First-principles data

Compound; Space group; Case; Functional; Remark; Total spin magnetic moment of the cell [Bohr magnetons]; Largest atomic spin magnetic moment [Bohr magnetons]
RuCo2Ni3Al6; Pmm2; neutral Ni vacancy (next to 8 Al, 2 Co, 3 Ni and 1 Ru), 24-atom cell; hybrid DFT (HSE06); doubtful; 3.217; 1.202
WMo2S3Se3; P3m1; neutral S-on-Mo antisite (next to 3 S and 3 Se), 36-atom cell; rVV10; doubtful; 0.500; 0.085